Calculated properties

formula	symmetry	system	functional	result
ordered Hf₀.₅Ti₀.₅Zn₂	Pmmm, #47	-	HSE06	density of states within about 0.2 eV of the Fermi level 0.500 states/eV per atom
AgVGe	P4/nmm, #129	on the lattice of MgVGe	HSE06	density of states within about 0.2 eV of the Fermi level 0.620 states/eV per atom
C54 titanium disilicide	Fddd, #70	-1.2% biaxial strain in the (001) plane	LDA	density of states within about 0.2 eV of the Fermi level 0.373 states/eV per atom
GaB2NSb2	P3m1	-	LDA	density of states within about 0.2 eV of the Fermi level 0.084 states/eV per atom
YAuP	P-6m2	-	LDA	density of states within about 0.2 eV of the Fermi level 0.508 states/eV per atom; mean Fermi velocity 4.800 10⁵ m/s
W₂Ru₂CN	Imm2, #44	on the lattice of Ti2Ru2CN	HSE06	density of states within about 0.2 eV of the Fermi level 0.414 states/eV per atom
La6Al2O	Fm-3m	-0.75% uniaxial strain along [110]	WC	density of states within about 0.2 eV of the Fermi level 1.048 states/eV per atom
Al₄N₂PAs	P-42m, #111	-	r²SCAN	density of states within about 0.2 eV of the Fermi level 0.114 states/eV per atom
NdInOSe2	P4/nmm	at 4.5 GPa	BEEF-vdW	density of states within about 0.2 eV of the Fermi level 0.930 states/eV per atom; spin polarisation near the Fermi level 95.18 %; largest spin moment on one atom 2.896 μB
face-centered cubic gold	-	-0.75% uniaxial strain along [111]	HSE06	density of states within about 0.2 eV of the Fermi level 0.235 states/eV per atom; mean Fermi velocity 16.34 10⁵ m/s; energy relative to the unstrained cell 0.534 meV/atom; uniaxial stress, positive in tension -0.952 GPa
HfV3P2	I4mm	-0.75% biaxial strain in the (110) plane	PBEsol	density of states within about 0.2 eV of the Fermi level 0.784 states/eV per atom; energy relative to the unstrained cell 2.332 meV/atom; mean in-plane stress, positive in tension -3.722 GPa
GaB₂	P6/mmm, #191	-	vdW-DF3-opt1	density of states within about 0.2 eV of the Fermi level 0.169 states/eV per atom; mean Fermi velocity 15.79 10⁵ m/s
Zr3In	P63/mmc	on the lattice of Ti3In	HSE03	density of states within about 0.2 eV of the Fermi level 0.597 states/eV per atom
Mg₂ScPd₃	P4/mmm, #123	-	AM05	density of states within about 0.2 eV of the Fermi level 0.470 states/eV per atom
Y₄LaAl₅	P4/mmm, #123	-	LDA	density of states within about 0.2 eV of the Fermi level 0.375 states/eV per atom
Cu2CdVS2Se2	Fmm2	-	PBEsol	density of states within about 0.2 eV of the Fermi level 0.359 states/eV per atom; spin polarisation near the Fermi level 99.73 %; largest spin moment on one atom 1.015 μB
YNb2Ru3	P4/mmm	-	r²SCAN	density of states within about 0.2 eV of the Fermi level 0.787 states/eV per atom; Drude plasma energy (mean over directions) 3.406 eV; Drude plasma energy (in the basal plane) 3.323 eV; Drude plasma energy (along c) 3.566 eV; resistivity times mean free path, ρλ (mean over directions) 15.12 10⁻¹⁶ Ω m²; resistivity times mean free path, ρλ (in the basal plane) 18.87 10⁻¹⁶ Ω m²
TiNb	I4/mmm, #139	-	LDA	density of states within about 0.2 eV of the Fermi level 1.837 states/eV per atom
ordered Au₂AgZn₀.₅Cd₀.₅	I4/mmm, #139	+1% uniaxial strain along [110]	r2SCAN+SOC	density of states within about 0.2 eV of the Fermi level 0.280 states/eV per atom
ordered CdSe₀.₅Te₀.₅	P4/nmm, #129	-	MS-PBEl	density of states within about 0.2 eV of the Fermi level 0.268 states/eV per atom
LaYIr2B2N2	P4mm	-	revTPSS	density of states within about 0.2 eV of the Fermi level 0.227 states/eV per atom
ordered Ti₀.₅Zr₀.₅S₀.₅Se₁.₅	P3m1, #156	-	PBEsol	density of states within about 0.2 eV of the Fermi level 0.462 states/eV per atom
HfTiNbPd	P4mm, #99	-	SOGGA11	density of states within about 0.2 eV of the Fermi level 0.880 states/eV per atom; mean Fermi velocity 3.722 10⁵ m/s
YNi₂Si₂	I4/mmm, #139	-1% biaxial strain in the (110) plane	HSE06	density of states within about 0.2 eV of the Fermi level 0.400 states/eV per atom; energy relative to the unstrained cell 2.321 meV/atom; mean in-plane stress, positive in tension -2.527 GPa